First-principles data

an interstitial H2O (molecular or as 2 OH) in low-density amorphous InGaZnO4 (ρ = 5.24 g/cm³) (at a site beside a void where it rests at charge 0 as two hydroxyls, with O bonded to In at 2.06 Å, In at 2.09 Å, and O bonded to Zn at 2.02 Å, In at 2.33 Å, In at 2.38 Å) was studied in HSE06 (relaxed in HSE06) (remark: a learned potential made the glass; not checked against measurements, and a related check on crystals missed; one site in one model), where its total energy of the two-hydroxyl configuration minus that of the molecular configuration equals -0.44 eV.